Computed values

Within r²SCAN+rVV10, MgBr$_{2}$ (R$\bar{3}$m) is found to have a cell volume per atom of 27 A^3/atom.
Within DFT-r2SCAN, In5Ga2Sn5 (C2/m) is found to have a plasma frequency ω$_{p}$ of 7.27 eV, a r.m.s. Fermi speed of 10.5 ×10⁵ m/s, a product of electrical resistivity ρ and carrier mean free path λ of 10.4 ×10⁻¹⁶ Ω m², a lowest Drude plasma frequency of 6.42 eV, a highest plasma frequency ω$_{p}$ in any direction of 7.79 eV and a figure of merit ρλ along the optimal transport axis of 9.31 ×10⁻¹⁶ Ω m².
Within DFT-r2SCAN, CsSr(N3)3 (C2/c) is found to have an average Cs Bader charge of 0.89 e, an average Sr Bader charge of 1.68 e and an average N Bader charge of -0.29 e.
Within DFT-r2SCAN, NdRu2B2 (No. 70) is found to have a N(E$_{F}$) of 0.39 per eV per atom.
Within DFT-r2SCAN, Sc5Mg (Cm) is found to have a Sc 3d partial density of states at the Fermi level per eV per Sc atom of 0.92.
Ba2ZnIn3 (Cm) was studied in DFT-r2SCAN, where its n(In 5p) per atom summed over filled states equals 2.7 and its barycentre of the filled part of the In 5p band referenced to the Fermi energy equals -1.79 eV.
Cu$_{8}$Ge (I4/mmm) was studied in DFT-r2SCAN, where its n(Cu 3d) per atom summed over filled states equals 9.8, its barycentre of the filled part of the Cu 3d band referenced to the Fermi energy equals -3.20 eV, its n(Ge 4s) per atom summed over filled states equals 1.6, its barycentre of the filled part of the Ge 4s band referenced to the Fermi energy equals -9.14 eV, its n(Ge 4p) per atom summed over filled states equals 3.4 and its barycentre of the filled part of the Ge 4p band referenced to the Fermi energy equals -4.47 eV.
Cu3SiSe4 (I-42m) was studied in DFT-r2SCAN, where its cell volume per atom equals 21 A^3/atom.
ZrTi$_{2}$Zn$_{3}$ (P4/mmm) was studied in DFT-r2SCAN, where its magnetization M equals 0.0 Bohr magnetons per atom.
Ba$_{3}$CaPt$_{8}$ (R3m) was studied in DFT-r2SCAN, where its formation energy equals -0.9 eV atom⁻¹.
ZnNiP2O7 (P-1) was studied in DFT-HSE06, where its magnitude of the largest Ni magnetic moment within atomic spheres equals 1.72 μ_B.
Y2ZrInO (P4/mmm) was studied in DFT-r2SCAN, where its bulk modulus B$_{0}$ equals 95 GPa.
La3Ni7Si4 (C2/m) was studied in DFT-r2SCAN, where its spectral reflectance R(λ) at 450 nm equals 47 %, its spectral reflectance R(λ) at 550 nm equals 52 %, its spectral reflectance R(λ) at 633 nm equals 57 % and its spectral reflectance R(λ) at 650 nm equals 58 %.
Sr$_{2}$CaIrO$_{6}$ (I4/m) was studied in DFT-HSE06, where its calculated energy gap equals 1.7 eV.
Ti3AlC2 (P63/mmc) was studied in DFT-r2SCAN, where its plasma frequency ω$_{p}$ equals 3.27 eV, its r.m.s. Fermi speed equals 4.21 ×10⁵ m/s, its product of electrical resistivity ρ and carrier mean free path λ equals 20.3 ×10⁻¹⁶ Ω m², its lowest Drude plasma frequency equals 1.67 eV, its highest plasma frequency ω$_{p}$ in any direction equals 3.83 eV and its figure of merit ρλ along the optimal transport axis equals 15.1 ×10⁻¹⁶ Ω m².
RbPuTeBr2 (Cmcm) was studied in r²SCAN+rVV10 shifted to the HSE06 gap, where its long-wavelength limit of the optical refractive index n$_{∞}$ equals 2.33, its ion-clamped dielectric constant equals 5.43, its refractive index at 589 nm equals 2.13, its optical birefringence (λ → ∞) equals 0.555, its refractive-index anisotropy at 589 nm equals 0.184 and its energy at which direct absorption first reaches 1 per micrometre equals 1.19 eV.
Within DFT-r2SCAN, Mg$_{5}$Ga$_{3}$ (Fmmm) is found to have an abs. cross section per particle volume (small sphere in water, 400–700 nm) of 6.7 μm²/μm³ and an abs. cross section per particle volume (small sphere in water, 700–1350 nm) of 2.3 μm²/μm³.
EuHg$_{2}$ (P6/mmm) was studied in DFT-r2SCAN, where its modulus of the Eu atomic spin moment with SO coupling equals 6.86 μ_B.
W$_{4}$Cr$_{3}$ (P6/mmm) was studied in DFT-r2SCAN, where its W 5d partial density of states at the Fermi level per eV per W atom equals 0.89 and its Cr 3d partial density of states at the Fermi level per eV per Cr atom equals 1.20.
BaAg2Ge2 (I4/mmm) was studied in DFT-r2SCAN, where its N(E$_{F}$) equals 0.35 per eV per atom.
YCu$_{2}$In (Pmma) was studied in DFT-r2SCAN, where its unscreened Drude plasma frequency ħω_p equals 3.97 eV, its lowest of the three principal unscreened plasma energies equals 3.32 eV, its lowest-energy plasmon equals 12.65 eV, its plasmonic figure of merit −ε′/ε″ at 633 nm equals 0.19, its solar absorptance of an opaque sample equals 40 % and its luminous transmittance T$_{lum}$ for a 10 nm thin film equals 27 %.
Ge4Se9 (Pca21) was studied in r²SCAN+rVV10, where its stiffness coefficient c$_{44}$ equals 5.3 GPa, its stiffness coefficient c$_{55}$ equals 5.1 GPa and its stiffness coefficient c$_{66}$ equals 15.3 GPa.
ZrNb$_{2}$As (Cmcm) was studied in DFT-r2SCAN, where its interband ε$_{2}$ averaged over 800–2500 nm equals 32.
Within DFT-r2SCAN, YCu2As2O4Te2 (C2/m) is found to have a plasma frequency ω$_{p}$ of 2.10 eV, a r.m.s. Fermi speed of 4.03 ×10⁵ m/s, a product of electrical resistivity ρ and carrier mean free path λ of 46.3 ×10⁻¹⁶ Ω m², a lowest Drude plasma frequency of 0.14 eV, a highest plasma frequency ω$_{p}$ in any direction of 2.74 eV and a figure of merit ρλ along the optimal transport axis of 26.1 ×10⁻¹⁶ Ω m².